DFT results

Bi2O2Se (bismuth oxyselenide) in I4/mmm was studied in DFT-HSE06, where its theoretical band gap equals 1.09 eV.